First-principles data

PdRh$_3$Mg$_4$ [I4/mmm, no. 139] was studied in DFT-r2SCAN, where its formation energy from the elements equals -0.55 eV/atom.